Crystal	Case	Theory	Shortest bond from adsorbate C to surface Rh [Å]	Shortest bond from adsorbate O to surface Rh [Å]	Longest C-C bond length within the adsorbate [Å]	C-O bond length within the adsorbate [Å]
acac adsorbed on Rh(100)	acac: acetylacetonate	rev-vdW-DF2	2.17	2.01	1.51	1.32